Q: What does r2SCAN+rVV10 give for Fm-3m Co2MnSi(110) on I-42m Cu2CdGeSe4(001) (remark: this method failed a lab check: work of separation)?
A: The work of separation is 1.50 J m⁻².

Q: What does r2SCAN+rVV10 give for F-43m CuI(110) on P21/m ZrSe3(001)?
A: The work of separation is 0.14 J m⁻², the minimum distance across the interface d_min is 2.47 Å and the interfacial dipole is 0.41 eV.